Calculated properties

clean GaP(110) surface, reaction H2O(g) → OH* + H* (dissociative adsorption; OH goes to the Ga atom and H to the P atom) at two bonded surface atoms (bare Ga and bare P), A_cell = 1.25 nm²; transition-state theory on r2SCAN+rVV10 (remark: this method missed its lab check on barriers); log_10 r for barrier crossing from the gas phase (r in s⁻¹ per unoccupied site, p = 1 Torr, T = 400 °C) -0.3; log_10 r for barrier crossing from the gas phase (r in s⁻¹ per unoccupied site, p = 1 Torr, T = 550 °C) 0.3; log_10 r for barrier crossing from the gas phase (r in s⁻¹ per unoccupied site, p = 1 Torr, T = 700 °C) 0.7; log10 of the first-order rate constant in s⁻¹ for barrier crossing from the adsorbed state at 400 °C 2.8; log10 of the first-order rate constant in s⁻¹ for barrier crossing from the adsorbed state at 550 °C 4.7; log10 of the first-order rate constant in s⁻¹ for barrier crossing from the adsorbed state at 700 °C 6.0
SiO2(101) (α-cristobalite, 4.9 single silanols/nm²), reaction O-NbF4* + H2O → O-NbF3(OH)* + HF (co-reactant's ligand exchange; following O-H* + NbF5 → O-NbF4* + HF; the grafted Nb is bonded to one O and one OH of the surface), A_cell = 1.63 nm²; transition-state theory on HSE06-D3(BJ)//r2SCAN+rVV10 (remark: r2SCAN+rVV10 missed its lab check on barriers; the products lie above the transition state); log_10 r for barrier crossing from the gas phase (r in s⁻¹ per unoccupied site, p = 1 Torr, T = 200 °C) 1.8; log_10 r for barrier crossing from the gas phase (r in s⁻¹ per unoccupied site, p = 1 Torr, T = 300 °C) 1.8; log_10 r for barrier crossing from the gas phase (r in s⁻¹ per unoccupied site, p = 1 Torr, T = 400 °C) 1.7; log10 of the first-order rate constant in s⁻¹ for barrier crossing from the adsorbed state at 100 °C 1.2; log10 of the first-order rate constant in s⁻¹ for barrier crossing from the adsorbed state at 200 °C 3.5; log10 of the first-order rate constant in s⁻¹ for barrier crossing from the adsorbed state at 300 °C 5.0
(110) surface of germanium with one H atop every top-layer Ge atom, etch step Cl2(g) → Cl (on a further H) + Cl (on the site's own Ge and its neighbour Ge), with the surface's Ge-Ge (the named bond) and Ge-Ge and Ge-H parted, which frees HCl (the first reaction of Cl2 near the Ge-Ge back bond of (*Ge)(*GeH)GeCl2; once the site has reacted with 1 HCl), 1.36 nm² slab cell; transition-state theory on RPBE//r2SCAN+rVV10 (remark: r2SCAN+rVV10 missed its lab check on barriers; a lower path may exist; another bond may react more easily); log10 of the pseudo-first-order rate constant in s⁻¹ per free site, from the gas at 1 Torr and 25 °C -5.8; log10 of the pseudo-first-order rate constant in s⁻¹ per free site, from the gas at 1 Torr and 250 °C -2.1; log10 of the pseudo-first-order rate constant in s⁻¹ per free site, from the gas at 1 Torr and 600 °C -0.1
hydroxylated monoclinic HfO2(-111), with 2.3 terminal OH and 2.3 bridging OH per nm², reaction O-ZrCl3* + H2O → O-ZrCl2(OH)* + HCl (co-reactant's ligand exchange; following O-H* + ZrCl4 → O-ZrCl3* + HCl; the grafted Zr is bonded to two O and one OH of the surface), 1.31 nm² cell; transition-state theory on r2SCAN+rVV10 (remark: this method missed its lab check on barriers; a higher saddle may lie on the way; the barrier may be largely the molecule's release from another site; the products lie above the transition state); log_10 r for barrier crossing from the gas phase (r in s⁻¹ per unoccupied site, p = 1 Torr, T = 400 °C) 1.6; log10 of the first-order rate constant in s⁻¹ for barrier crossing from the adsorbed state at 100 °C -7.6; log10 of the first-order rate constant in s⁻¹ for barrier crossing from the adsorbed state at 200 °C -3.1; log10 of the first-order rate constant in s⁻¹ for barrier crossing from the adsorbed state at 300 °C -0.1; log10 of the first-order rate constant in s⁻¹ for barrier crossing from the adsorbed state at 400 °C 2.0
hydroxylated β-Ga2O3(010), with 5.8 terminal OH and 5.8 bridging OH per nm², reaction O-Sn(iPr)(NMe2)2* + H2O → O-Sn(iPr)(NMe2)(OH)* + HNMe2 (co-reactant's ligand exchange; following O-H* + Sn(iPr)(NMe2)3 → O-Sn(iPr)(NMe2)2* + HNMe2; the grafted Sn is bonded to one O and two OH of the surface), 1.37 nm² cell; transition-state theory on rev-vdW-DF2//r2SCAN+rVV10 (remark: r2SCAN+rVV10 missed its lab check on barriers; a barrierless path may exist; a higher saddle may lie on the way; the barrier may be largely the molecule's release from another site; the products lie above the transition state; the reference surface relaxed to a lower form); lg(r/s⁻¹) per free surface site, gas → TS, 1 Torr, 100 °C 5.0; lg(r/s⁻¹) per free surface site, gas → TS, 1 Torr, 200 °C 4.2; lg(r/s⁻¹) per free surface site, gas → TS, 1 Torr, 300 °C 3.6; lg(r/s⁻¹) per free surface site, gas → TS, 1 Torr, 400 °C 3.2; log₁₀ of the first-order rate constant for reaction from the adsorbed state, in s⁻¹, at 100 °C 5.2; log₁₀ of the first-order rate constant for reaction from the adsorbed state, in s⁻¹, at 200 °C 6.7
H-terminated Si(100)-(2×1) (one H per dimer atom), etch step (*Si)2(*SiH)SiI + HI(g) → (*Si)(*SiH)SiI2 + *SiH (HI breaking the Si-Si back bond), A_cell = 1.18 nm²; transition-state theory on RPBE//r2SCAN+rVV10 (remark: r2SCAN+rVV10 missed its lab check on barriers; a lower path may exist); common logarithm of the rate in s⁻¹ per empty site for crossing the barrier from the gas at 1 Torr and 25 °C -30.2; common logarithm of the rate in s⁻¹ per empty site for crossing the barrier from the gas at 1 Torr and 250 °C -16.0; common logarithm of the rate in s⁻¹ per empty site for crossing the barrier from the gas at 1 Torr and 600 °C -8.4
bare β-Si3N4(0001), etch step CF4(g) → CF2 (on 1 N) + 2 F (each on 1 Si), with the surface's Si-N formed (CF4 breaking its C-F bond), 1.50 nm² cell; transition-state theory on rev-vdW-DF2//r2SCAN+rVV10 (remark: not checked against measurements; the surface is metastable, as it has a lower form); log10 of the pseudo-first-order rate constant in s⁻¹ per free site, from the gas at 1 Torr and 25 °C -0.5; log10 of the pseudo-first-order rate constant in s⁻¹ per free site, from the gas at 1 Torr and 250 °C 0.9; log10 of the pseudo-first-order rate constant in s⁻¹ per free site, from the gas at 1 Torr and 600 °C 1.9; log10 of the first-order rate constant in s⁻¹ for reaction of the adsorbed reactant at 25 °C 7.4; log10 of the first-order rate constant in s⁻¹ for reaction of the adsorbed reactant at 250 °C 10.0
fluorinated m-ZrO2(-111) with 18.0 F/nm², ligand transfer F* + SiHCl(CH3)2 → H* + SiFCl(CH3)2, which hands H to a top Zr atom (originally bonded to 5 F and 3 O), 1.33 nm² slab cell; transition-state theory on HSE06-D3(BJ)//r2SCAN+rVV10 (remark: r2SCAN+rVV10 missed its lab check on barriers; the products lie above the transition state; the starting site has a lower form; the surface is metastable, as it has a lower form); log10 of the pseudo-first-order rate constant in s⁻¹ per free site, from the gas at 1 Torr and 150 °C -5.6; log10 of the pseudo-first-order rate constant in s⁻¹ per free site, from the gas at 1 Torr and 250 °C -4.6; log10 of the pseudo-first-order rate constant in s⁻¹ per free site, from the gas at 1 Torr and 350 °C -3.9; log10 of the first-order rate constant in s⁻¹ for reaction of the adsorbed reactant at 150 °C -1.7; log10 of the first-order rate constant in s⁻¹ for reaction of the adsorbed reactant at 250 °C 0.8; log10 of the first-order rate constant in s⁻¹ for reaction of the adsorbed reactant at 350 °C 2.5
bare rutile GeO2(110), etch step NF3(g) → F (on 1 Ge) + NF2 (on 1 O) (NF3 breaking its N-F bond), 1.07 nm² cell; transition-state theory on RPBE//r2SCAN+rVV10 (remark: not checked against measurements; sensitive to the slab's thickness); common logarithm of the rate in s⁻¹ per empty site for crossing the barrier from the gas at 1 Torr and 25 °C -13.0; common logarithm of the rate in s⁻¹ per empty site for crossing the barrier from the gas at 1 Torr and 250 °C -6.8; common logarithm of the rate in s⁻¹ per empty site for crossing the barrier from the gas at 1 Torr and 600 °C -3.4
otherwise hydrogen-terminated Ge(001) 2x1 surface, reaction SiCl4(g) → SiCl3* + Cl* (dissociative adsorption; SiCl3 goes to the Ge atom and Cl to the Sn atom) at neighbouring atoms of two dimers in one row (bare Ge and bare Sn), in-plane supercell area 2.56 nm²; transition-state theory on rev-vdW-DF2//r2SCAN+rVV10 (remark: r2SCAN+rVV10 missed its lab check on barriers; a lower path may exist); lg(r/s⁻¹) per free surface site, gas → TS, 1 Torr, 300 °C -0.5; lg(r/s⁻¹) per free surface site, gas → TS, 1 Torr, 400 °C -0.1; lg(r/s⁻¹) per free surface site, gas → TS, 1 Torr, 500 °C 0.1; log₁₀ of the first-order rate constant for reaction from the adsorbed state, in s⁻¹, at 300 °C 7.4; log₁₀ of the first-order rate constant for reaction from the adsorbed state, in s⁻¹, at 400 °C 8.1; log₁₀ of the first-order rate constant for reaction from the adsorbed state, in s⁻¹, at 500 °C 8.6
LaF3(0001), ligand transfer F* + CCl4 → Cl* + CFCl3, which hands Cl to a top La atom (originally bonded to 9 F), 1.33 nm² slab cell; transition-state theory on HSE06-D3(BJ)//r2SCAN+rVV10 (remark: r2SCAN+rVV10 missed its lab check on barriers; a lower path may exist; other bonds change too); log10 of the pseudo-first-order rate constant in s⁻¹ per free site, from the gas at 1 Torr and 150 °C -13.0; log10 of the pseudo-first-order rate constant in s⁻¹ per free site, from the gas at 1 Torr and 250 °C -10.0; log10 of the pseudo-first-order rate constant in s⁻¹ per free site, from the gas at 1 Torr and 350 °C -8.0; log10 of the first-order rate constant in s⁻¹ for reaction of the adsorbed reactant at 150 °C -8.5; log10 of the first-order rate constant in s⁻¹ for reaction of the adsorbed reactant at 250 °C -4.4; log10 of the first-order rate constant in s⁻¹ for reaction of the adsorbed reactant at 350 °C -1.5
bare m-WO3(001) surface, etch step CCl4(g) → CCl3 (near the surface, with no covalent bond to it) + Cl (on 1 W), where the CCl3 is held as a cation (CCl4 breaking its C-Cl bond), 1.08 nm² slab cell; transition-state theory on rev-vdW-DF2//r2SCAN+rVV10 (remark: not checked against measurements; the saddle may be that of another motion); log10 of the pseudo-first-order rate constant in s⁻¹ per free site, from the gas at 1 Torr and 25 °C -11.9; log10 of the pseudo-first-order rate constant in s⁻¹ per free site, from the gas at 1 Torr and 250 °C -5.9; log10 of the pseudo-first-order rate constant in s⁻¹ per free site, from the gas at 1 Torr and 600 °C -2.6; log10 of the first-order rate constant in s⁻¹ for reaction of the adsorbed reactant at 25 °C -6.6; log10 of the first-order rate constant in s⁻¹ for reaction of the adsorbed reactant at 250 °C 1.8; log10 of the first-order rate constant in s⁻¹ for reaction of the adsorbed reactant at 600 °C 6.2
clean GaAs(110), reaction Zn(CH3)2(g) → ZnCH3* + CH3* (dissociative adsorption; ZnCH3 goes to the As atom and CH3 to the Ga atom) at two top atoms that face each other across a trough (bare Ga and bare As), 1.35 nm² cell; transition-state theory on RPBE//r2SCAN+rVV10 (remark: r2SCAN+rVV10 missed its lab check on barriers); lg(r/s⁻¹) per free surface site, gas → TS, 1 Torr, 400 °C -1.3; lg(r/s⁻¹) per free surface site, gas → TS, 1 Torr, 550 °C -0.7; lg(r/s⁻¹) per free surface site, gas → TS, 1 Torr, 700 °C -0.2
otherwise clean AlN(11-20), reaction NH3(g) + C2H5* → NH2* + C2H6(g) (exchange with a surface group; the molecule's H atom bonds to the surface group's C atom, and the rest of the molecule stays on the surface) at a surface Al atom, with H bonded to a neighboring N, cell area 1.07 nm²; transition-state theory on r2SCAN+rVV10 (remark: not checked against measurements); log_10 r for barrier crossing from the gas phase (r in s⁻¹ per unoccupied site, p = 1 Torr, T = 1100 °C) 4.3; log_10 r for barrier crossing from the gas phase (r in s⁻¹ per unoccupied site, p = 1 Torr, T = 1350 °C) 4.2; log_10 r for barrier crossing from the gas phase (r in s⁻¹ per unoccupied site, p = 1 Torr, T = 1600 °C) 4.1; log10 of the first-order rate constant in s⁻¹ for barrier crossing from the adsorbed state at 1100 °C 8.8; log10 of the first-order rate constant in s⁻¹ for barrier crossing from the adsorbed state at 1350 °C 9.5; log10 of the first-order rate constant in s⁻¹ for barrier crossing from the adsorbed state at 1600 °C 10.0
H/InN(000-1), reaction Ga(CH3)3(g) + H* → Ga(CH3)2* + CH4(g) (exchange with a surface group; the molecule's C atom bonds to the surface group's H atom, and the rest of the molecule stays on the surface) at a surface N atom, θ(H) = 3/4, in-plane cell area 1.30 nm²; transition-state theory on HSE06-D3(BJ)//r2SCAN+rVV10 (remark: not checked against measurements); lg(r/s⁻¹) per free surface site, gas → TS, 1 Torr, 550 °C 1.9; lg(r/s⁻¹) per free surface site, gas → TS, 1 Torr, 700 °C 1.7; log₁₀ of the first-order rate constant for reaction from the adsorbed state, in s⁻¹, at 400 °C 1.8; log₁₀ of the first-order rate constant for reaction from the adsorbed state, in s⁻¹, at 550 °C 4.0; log₁₀ of the first-order rate constant for reaction from the adsorbed state, in s⁻¹, at 700 °C 5.5
LaCl3(10-10), ligand transfer Cl* + H(Me2amd) → Me2amd* + HCl (Me2amd = N,N'-dimethylacetamidinate), which hands Me2amd to a top La atom (originally bonded to 8 Cl), 1.96 nm² cell; transition-state theory on rev-vdW-DF2//r2SCAN+rVV10 (remark: r2SCAN+rVV10 missed its lab check on barriers; a lower path may exist; the products lie above the transition state); log10 of the pseudo-first-order rate constant in s⁻¹ per free site, from the gas at 1 Torr and 250 °C -3.3; log10 of the pseudo-first-order rate constant in s⁻¹ per free site, from the gas at 1 Torr and 350 °C -2.8; log10 of the first-order rate constant in s⁻¹ for reaction of the adsorbed reactant at 150 °C -5.5; log10 of the first-order rate constant in s⁻¹ for reaction of the adsorbed reactant at 250 °C -2.0; log10 of the first-order rate constant in s⁻¹ for reaction of the adsorbed reactant at 350 °C 0.4
hydroxylated (0001) slab of hexagonal La2O3 bearing 10.0 OH per square nanometer of surface, reaction O-TaCl4* + H2O → O-TaCl3(OH)* + HCl (co-reactant's ligand exchange; following O-H* + TaCl5 → O-TaCl4* + HCl; the grafted Ta is bonded to two O of the surface; one surface proton has also moved), in-plane supercell area 1.20 nm²; transition-state theory on rev-vdW-DF2//r2SCAN+rVV10 (remark: r2SCAN+rVV10 missed its lab check on barriers; a lower path may exist; the products lie above the transition state; the saddle may be that of another motion); lg(r/s⁻¹) per free surface site, gas → TS, 1 Torr, 100 °C 1.1; lg(r/s⁻¹) per free surface site, gas → TS, 1 Torr, 200 °C 1.4; lg(r/s⁻¹) per free surface site, gas → TS, 1 Torr, 300 °C 1.6; lg(r/s⁻¹) per free surface site, gas → TS, 1 Torr, 400 °C 1.8; log₁₀ of the first-order rate constant for reaction from the adsorbed state, in s⁻¹, at 100 °C 5.9; log₁₀ of the first-order rate constant for reaction from the adsorbed state, in s⁻¹, at 200 °C 7.6
clean GaAs(110), reaction PH3(g) → PH2* + H* (dissociative adsorption; PH2 goes to the Al atom and H to the As atom) at two bonded surface atoms (bare Al and bare As), 1.35 nm² cell; transition-state theory on RPBE//r2SCAN+rVV10 (remark: r2SCAN+rVV10 missed its lab check on barriers); lg(r/s⁻¹) per free surface site, gas → TS, 1 Torr, 400 °C -4.4; lg(r/s⁻¹) per free surface site, gas → TS, 1 Torr, 550 °C -3.1; lg(r/s⁻¹) per free surface site, gas → TS, 1 Torr, 700 °C -2.1; log₁₀ of the first-order rate constant for reaction from the adsorbed state, in s⁻¹, at 400 °C 3.4; log₁₀ of the first-order rate constant for reaction from the adsorbed state, in s⁻¹, at 550 °C 5.1; log₁₀ of the first-order rate constant for reaction from the adsorbed state, in s⁻¹, at 700 °C 6.3
H-terminated diamond(111) with one H per top C atom, etch step (*C)2CH2 + H(g) → (*C)CH3 + *C• (H• breaking the C-C back bond; once the site has reacted with 1 H2), 0.88 nm² slab cell; transition-state theory on ωB97M-V//r2SCAN+rVV10 with a CCSD(T) cluster correction (remark: this method missed its lab check on barriers; semilocal DFT tends to lower or remove radicals' barriers); log10 of the pseudo-first-order rate constant in s⁻¹ per free site, from the gas at 1 Torr and 25 °C -15.2; log10 of the pseudo-first-order rate constant in s⁻¹ per free site, from the gas at 1 Torr and 250 °C -6.5; log10 of the pseudo-first-order rate constant in s⁻¹ per free site, from the gas at 1 Torr and 600 °C -1.8
(100) face of β-ZrF4, ligand transfer F* + CH3COCl → Cl* + CH3COF, which hands Cl to a top Zr atom (originally bonded to 6 F), 1.54 nm² slab cell; transition-state theory on HSE06-D3(BJ)//r2SCAN+rVV10 (remark: r2SCAN+rVV10 missed its lab check on barriers; a higher saddle may lie on the way; a lower path may exist; the products lie above the transition state); log10 of the pseudo-first-order rate constant in s⁻¹ per free site, from the gas at 1 Torr and 250 °C 1.9; log10 of the pseudo-first-order rate constant in s⁻¹ per free site, from the gas at 1 Torr and 350 °C 1.7; log10 of the first-order rate constant in s⁻¹ for reaction of the adsorbed reactant at 150 °C 1.8; log10 of the first-order rate constant in s⁻¹ for reaction of the adsorbed reactant at 250 °C 4.0; log10 of the first-order rate constant in s⁻¹ for reaction of the adsorbed reactant at 350 °C 5.4
fluorinated w-ZnO(10-10) (11.9 F/nm²), ligand transfer F* + SiF2Cl2 → Cl* + SiF3Cl, which hands Cl to a top Zn atom (originally bonded to 4 F and 1 O), 1.34 nm² slab cell; transition-state theory on rev-vdW-DF2//r2SCAN+rVV10 (remark: r2SCAN+rVV10 missed its lab check on barriers; the surface is metastable, as it has a lower form); log10 of the pseudo-first-order rate constant in s⁻¹ per free site, from the gas at 1 Torr and 150 °C -1.9; log10 of the pseudo-first-order rate constant in s⁻¹ per free site, from the gas at 1 Torr and 250 °C -1.4; log10 of the pseudo-first-order rate constant in s⁻¹ per free site, from the gas at 1 Torr and 350 °C -1.1; log10 of the first-order rate constant in s⁻¹ for reaction of the adsorbed reactant at 150 °C 6.2; log10 of the first-order rate constant in s⁻¹ for reaction of the adsorbed reactant at 250 °C 7.3; log10 of the first-order rate constant in s⁻¹ for reaction of the adsorbed reactant at 350 °C 8.0
hydroxylated bixbyite In2O3(111) (3.4 bridging OH nm⁻²), reaction O-SnMe3* + H2O → O-SnMe2(OH)* + CH4 (co-reactant's ligand exchange; following O-H* + SnMe4 → O-SnMe3* + CH4; the grafted Sn is bonded to one O of the surface), in-plane supercell area 1.78 nm²; transition-state theory on r2SCAN+rVV10 (remark: this method missed its lab check on barriers; a higher saddle may lie on the way; the barrier may be largely the molecule's release from another site); lg(r/s⁻¹) per free surface site, gas → TS, 1 Torr, 200 °C -4.3; lg(r/s⁻¹) per free surface site, gas → TS, 1 Torr, 300 °C -3.4; lg(r/s⁻¹) per free surface site, gas → TS, 1 Torr, 400 °C -2.8; log₁₀ of the first-order rate constant for reaction from the adsorbed state, in s⁻¹, at 100 °C -8.4; log₁₀ of the first-order rate constant for reaction from the adsorbed state, in s⁻¹, at 200 °C -4.1; log₁₀ of the first-order rate constant for reaction from the adsorbed state, in s⁻¹, at 300 °C -1.3
Si0.5Ge0.5(100)-(2×1), with one H on each dimer atom, etch step (*Ge)(*Si)GeF2 + HF(g) → (*Si)GeF3 + *GeH (HF breaking the Ge-Ge back bond; once the site has reacted with 1 HF), at the Ge that starts bonded to F at 1.75, F at 1.77, Si at 2.39 and Ge at 2.43 Å, whose 2.43 Å bond breaks, 1.22 nm² cell; transition-state theory on RPBE//r2SCAN+rVV10 (remark: r2SCAN+rVV10 missed its lab check on barriers; one random arrangement of the alloy); common logarithm of the rate in s⁻¹ per empty site for crossing the barrier from the gas at 1 Torr and 25 °C -25.7; common logarithm of the rate in s⁻¹ per empty site for crossing the barrier from the gas at 1 Torr and 250 °C -13.4; common logarithm of the rate in s⁻¹ per empty site for crossing the barrier from the gas at 1 Torr and 600 °C -6.8